Calculated properties

Within PBEsol, the (110) surface plane of galena (lead sulfide) (10.6-Å-thick slab) (remark: doubtful: it includes the strain energy of another functional's geometry) is found to have a surface energy of 0.56 J/m².
The (100) surface plane of tetragonal TiWO4 [#113] (9.6-Å-thick slab) was studied in PBE, where its surface energy equals 0.76 J/m².
A neutral vacant Sn site (Va_Sn) in cubic Ba2TiSnO6 [#225] (40-atom simulation cell) was studied in r²SCAN+D3(BJ)-ATM (remark: doubtful: the moment doesn't fit the electron count, so bands are partly filled on this k-mesh), where its net spin moment of the cell equals 3.333 μB and its largest spin moment on one atom equals 0.407 μB.
A sheet of NaTiWO4 [P3m1] (2 layers) was studied in optB86b-vdW (remark: doubtful), where its work function equals 6.80 eV.
Within rVV10, hexagonal AlB3N4 [#187] is found to have a density of 2.248 g/cm³, a mean distance to the nearest neighbour of 1.567 Å, a lattice constant a of 2.715 Å, a mean distance from B to its 3 nearest neighbours of 1.567 Å and a mean distance from Al to its 3 nearest neighbours of 1.567 Å.
orthorhombic GaBAs2 [#31] was studied in PBE, where its formation energy equals -0.04 eV per atom.
A neutral vacant Al site (Va_Al) in rhombohedral InAlB2P4 [#160] (32-atom simulation cell) was studied in r²SCAN, where its density of states within about 0.4 eV of the Fermi level equals 0.202 states/eV per atom.
rhombohedral Hf2Zr2CN3 [#166] was studied in r²SCAN, where its density of states within about 0.4 eV of the Fermi level equals 0.245 states/eV per atom.
rhombohedral Rb2Sn2O3 [#166] was studied in PBE, where its formation energy equals -1.43 eV per atom.
Within HSE06@PBE, a neutral Mo vacancy in a sheet of MoS2 (under +1.5% of biaxial strain in its plane, 36-atom cell) is found to have a theoretical gap between filled and empty levels of 0.833 eV.
The (100) surface plane of tetragonal BaZnAsF [#129] (6.3-Å-thick slab) was studied in SevenNet-l3i5 (machine-learned potential), where its surface energy equals 0.47 J/m².
Within PBE, hexagonal BaAgBi [#194] (remark: doubtful: it includes the strain energy of another functional's geometry) is found to have a formation energy of -0.66 eV per atom.
Within LDA, cubic ordered Al0.25In0.75N [#215] is found to have a volume of 13.8 Å³ per atom.
monoclinic TaNbO5 [#12] was studied in PBEsol, where its formation energy equals -2.78 eV per atom.
bcc iron was studied in AM05, where its density of states within about 0.2 eV of the Fermi level equals 0.933 states/eV per atom, its mean Fermi velocity equals 4.088 10⁵ m/s, its spin polarisation near the Fermi level equals 47.02 % and its largest spin moment on one atom equals 2.163 μB. Experiment gives it an ordered moment of 2.2 μB (bcc, for Fe, 0 K, neutron diffraction).
Neutral antisite Co on the Li sublattice (Co_Li) in tetragonal LiScCoH5 [#129] (32-atom simulation cell) was studied in RPBE, where its net spin moment of the cell equals 2.001 μB and its largest spin moment on one atom equals 1.481 μB.
Within PBEsol, a (10-11)-cut slab of antimony (thickness ≈ 11 Å) (remark: doubtful: a label or description may not fit the structure that was computed) is found to have a density of states within about 0.2 eV of the Fermi level of 0.145 states/eV per atom.
The (010) surface plane of monoclinic ordered AlP0.75As0.25 [#8] (9.8-Å-thick slab) was studied in rev-vdW-DF2, where its electron affinity equals 4.83 eV.
trigonal YAlInN3 [#156] was studied in PET-OMAD-S (machine-learned potential), where its volume equals 11.7 Å³ per atom.
A neutral vacant Sb site (Va_Sb) (site 1 of 3) in trigonal Bi3Sb3Te4Se2 [#156] (36 atoms per supercell, pure elements as reference) was studied in PBE+D3(BJ) (remark: doubtful), where its formation energy equals 1.30 eV.
beta-lead fluoride was studied in HSE06@PBE, where its theoretical band gap equals 5.66 eV. In the lab, it shows a band gap of 5.0 eV (cubic).
Within PBE+D3(BJ), a sheet of W2MoS4Se2 [Cm] (1 layer) is found to have a cleavage energy of 0.56 J/m².
Within PBE, a neutral vacant Mg site (Va_Mg) in cubic Mg4SnPbO8 [#216] (28-atom simulation cell) is found to have a mean outward shift of the defect site's first shell of neighbours of 0.190 Å and a largest shift of a host atom of 0.239 Å.
A neutral Ga vacancy (site 6 of 7) in InGa7As8 [P1] (32-atom cell, from the pure elements) was studied in PBEsol+D3 (remark: doubtful: it includes the strain energy of another functional's geometry), where its formation energy equals 2.99 eV.
A vanadium substitutional on Ti in cubic LiSrTiH6 [#216] (sublattice concentration 1/4) was studied in HSE03, where its theoretical gap between filled and empty levels equals 1.076 eV, its net spin moment of the cell equals 5 μB and its largest spin moment on one atom equals 1.870 μB.
The (110) surface plane of orthorhombic CuSn4 [#68] (5.5-Å-thick slab) was studied in MS2, where its work function equals 4.41 eV.
Within HSE06@PBE, the (110) surface plane of B1 silver chloride (9.6-Å-thick slab) is found to have a theoretical band gap of 2.39 eV. As measured, bulk AgCl (Fm-3m) has a band gap of 3.2 eV (298 K).
Within PW91, the (0001) surface plane of trigonal Ru2Ir [#164] (6.6-Å-thick slab) is found to have a density of states within about 0.2 eV of the Fermi level of 1.031 states/eV per atom.
Within PET-OMat-S (machine-learned potential), tetragonal PVO4 [#82] is found to have a lowest optical phonon at the zone centre (negative if imaginary) of 106.4 cm⁻¹.
A sheet of As2Te3 was studied in PBEsol, where its theoretical band gap equals 0.74 eV.
orthorhombic NbV3O8 [#65] was studied in HSEsol, where its largest spin moment on one atom equals 1.135 μB.
An ultrathin sheet of Hf6Ta2TeSSe14 was studied in PBE, where its density of states within about 0.4 eV of the Fermi level equals 0.304 states/eV per atom.